Computed values

Calculations on the reaction H(g) + NH2* → NH* + H2(g) (abstraction by a radical) at a surface C atom on otherwise H-covered diamond(110) (a neighbouring C bears H, 1.07 nm² cell) with r²SCAN+rVV10 (remark: this method missed its lab check on barriers) yield an activation barrier (from the adsorbed state) of 0.10 eV, a transition-state energy (relative to the separated reactants) of -0.09 eV, a reverse barrier (from the adsorbed products) of 0.52 eV and an overall barrier (largest rise from any state to a later one, desorption included) of 0.10 eV.